Within PET-OMAD-S (machine-learned potential), a neutral Si vacancy in tetragonal WSi2 (I4/mmm) (27-atom cell, Si-rich) is found to have a defect formation energy of 2.31 eV.